Computed values

Compound  Space group  System  Theory  Remark  Result
bare Cu(111)  -  O atom (in CO; bonded to C) of reacted Cr(CO)6 (split into C5CrO5 (on Cu) and CO (on Cu)), coverage 1.14 per nm²  RPBE ΔSCF on r2SCAN+rVV10 geometries  not checked against measurements; other products may be lower  chemical shift of the oxygen 1s binding energy relative to oxygen bonded to carbon in Cr(CO)<sub>6</sub> vapour, corrected by adding the work function of the adsorbate-free surface -2.46 eV
InMe3 adsorbed on Si(111), with one Cl on each top Si atom  -  associative (non-dissociative) adsorption at 0.87 nm⁻²  r2SCAN+rVV10  not checked against measurements; at best metastable, as a reacted form is lower in r2SCAN+rVV10  adsorbate binding energy E<sub>b</sub> (more negative = stronger binding) -0.45 eV
the reaction HCHO* → CH2* + O* on Ru(0001) precovered with 1.9 (EtCp) per nm²  -  1.59 nm² cell  harmonic transition-state theory on r2SCAN+rVV10//rev-vdW-DF2  the same calculation in rev-vdW-DF2 missed its lab check on clean surfaces' barriers  log10(k<sub>1</sub>/s⁻¹), forward step, T = 200 °C 4.0; log10(k<sub>1</sub>/s⁻¹), forward step, T = 300 °C 5.6; log10(k<sub>1</sub>/s⁻¹), forward step, T = 400 °C 6.8; log10 of the reverse reaction rate per site in s⁻¹ at unit coverages and 300 °C -5.9
amorphous InGaZnO4 (cooled at 3 K/ps)  -  Zn atom (bonded to 4 O; 3.35 Å from the defect) at an O vacancy (charge 0; the missing O was bonded to 2 In and 1 Zn; nearest metals In at 1.8 Å, In at 1.9 Å, Zn at 2.0 Å, Ga at 3.0 Å and Zn at 3.4 Å)  DFT (r2SCAN)  not checked against measurements; a learned potential made the glass; with the core hole its sign may differ  initial-state Zn 1s binding energy relative to the average for zinc in the defect-free film 0.30 eV; Zn 1s binding energy shift in the initial-state approximation, relative to the same atom without the defect -0.05 eV
amorphous SiO2 with 4.1 OH per nm²  -  inhibitor layer of acetylacetone (enol) (bound by Hacac → C5H7O2* + H*, opening a bond of the surface), 1.45 nm² cell  HSE06-D3(BJ)//r2SCAN+rVV10  r2SCAN+rVV10 missed its lab check on layers' densities and losses; one more molecule would fit; one patch of a glass that a learned potential made; the slab has a lower form; this layer may not form  θ<sub>sat</sub>, until sites run out or further molecules gain over 0.7 eV less than the first 0.7 molecules per nm²
dissociative electron attachment to gas-phase SiOFBr yielding SiOF⁻ + Br  -  -  CCSD(T)//ωB97X-D3(BJ)  not checked against measurements  thermodynamic threshold (T = 0 K) 0.70 eV
gaseous Hf(NH2)3(NMe2)⁺  -  doublet, cation of: triamido(dimethylamido)hafnium  ωB97X-D3(BJ)  -  distance from the Hf centre to the nearest ligand N atom 2.011 Å; longest Hf(center)–N(ligand) distance 2.249 Å; smallest N–Hf–N bond angle 101 deg; largest N–Hf–N bond angle 116 deg
formation of SiH<sub>3</sub>SiH* and SiH<sub>3</sub>* from SiH<sub>3</sub>SiHSiH<sub>3</sub>* on (10-11)-oriented hexagonal MoSi<sub>2</sub> with a terminating Si layer  -  -  RPBE//rev-vdW-DF2  not checked against measurements; the surface itself rearranges  energy of reaction with all species adsorbed separately -0.58 eV
clean GaAs(001)-β2(2×4)  -  reaction In(CH3)3(g) → In(CH3)2* + CH3* (dissociative adsorption; In(CH3)2 goes to the As atom and CH3 to the Ga atom) at a threefold atom at the trench's edge and the dimer atom that it bears (bare Ga and bare As), 2.55 nm² cell  HSE06-D3(BJ)//r2SCAN+rVV10  not checked against measurements  adsorption energy of the reactant before it reacts (negative values mean binding) -0.86 eV; energy of the product relative to the separated reactants -2.10 eV
gas-phase dissociative electron attachment e⁻ + SnMeCl → SnMe + Cl⁻  -  -  CCSD(T)//ωB97X-D3(BJ)  not checked against measurements  thermodynamic threshold (T = 0 K) 0.44 eV
the reaction CH3NH* → CH2NH* + H* on Ni-terminated δ-Ni2Si(100) (axes b < a < c)  -  -  RPBE//rev-vdW-DF2  not checked against measurements  energy of reaction with all species adsorbed separately 0.62 eV
α-Al2O3  R-3c  K on Al's site  hybrid DFT (HSE06)  this charge state isn't settled  d<sub>min</sub>(K–O), q = -2 2.14 Å; potassium displacement from the lattice site in the -2 charge state 0.48 Å
gas-phase dissociation SnMeBr3 → SnBr3 + CH3  -  -  B2GP-PLYP-D3(BJ)//ωB97X-D3(BJ)  not checked against measurements  bond cleavage energy at 0 K 2.71 eV
gaseous Al(nPr)Cl2  -  name: dichloro(propyl)aluminium  ωB97M-V//ωB97X-D3(BJ)  -  E(cation//cation) − E(cation//neutral) -0.97 eV
amorphous oxide with a metal composition of In:Ga:Zn = 4:2:3  -  nearest metal to an H on metal at interstitial H (charge -1)  DFT (r2SCAN)  such values missed their lab check, which had only other elements; a learned potential made the glass; some sites include a lasting rearrangement of the glass; most sites probably have a lower form  ¹¹⁵In C_Q magnitude (mean of 14 In sites) 240 MHz; minimum magnitude of the ¹¹⁵In quadrupolar coupling constant C_Q over 14 In sites 86 MHz; upper end of the range of ¹¹⁵In C_Q magnitudes at 14 indium sites 432 MHz; SD (1σ) of abs(C_Q) for ¹¹⁵In over 14 In sites 101 MHz; size of the quadrupole coupling C_Q of ¹¹⁵In (mean over the 6 sites where it's bonded to 4 O and 1 H) 301 MHz; size of the quadrupole coupling C_Q of ¹¹⁵In (mean over the 8 sites where it's bonded to 5 O and 1 H) 195 MHz
bare Mo(110)  -  full inhibitor layer of CF3COOH (bound by CF3COOH → C2OF3* + O* + ½ H2), 1.54 nm² cell, 3.9 molecules per nm²  r2SCAN+rVV10  the first product reacted further  work function (WF) 6.12 eV